First-principles data

Within r²SCAN, the (0 1 0) surface of Ag2TeS3 [Cc] (top layer S, then Ag and S, from the bulk band edges) is found to have an ionization potential of 5.50 eV.

Ti_Pb in tetragonal lead(II) titanate [P4mm] was studied in DD-RSH-CAM (remark: further charges may be stable), where its emission width at 300 K (electron capture at charge +2) equals 0.72 eV.